garnet phosphor {Ca$_{6}$Tb$_{6}$}[Al$_{4}$Zr$_{4}$](Al$_{10}$Si$_{2}$)O$_{48}$ activated with cerium by ΔSCF with PBEsol → emission energy 2.645 eV
{Ca9Lu2Y1}[Mg3Sc3Al2](Si12)O48:Ce by ΔSCF with PBEsol → emission energy 2.323 eV